Simulation summary

Calculations on AlNi2Y (R-3m) with r²SCAN yield an interband ε2 (3 eV) of 8.2 and an interband ε2 (5 eV) of 6.3.
With r2SCAN shifted to the HSE06 gap+SOC, we obtain for α-BiSeO3Cl a refractive index at long wavelengths of 2.07, an electronic permittivity of 4.29, a refractive index at 589 nm of 2.14, a birefringence at long wavelengths of 0.110, a birefringence at 589 nm of 0.123 and a Abbe number of 20.
With r2SCAN+rVV10 shifted to the HSE06 gap, we obtain for InBrCl4 (C2/c) a refractive index at 589 nm (along b) of 1.68, a refractive index at 589 nm (at 16° from c) of 1.69 and a refractive index at 589 nm (at 23° from a) of 2.26.
With r²SCAN, we obtain for Sn3PdCa (I4mm) a bulk modulus of 66 GPa.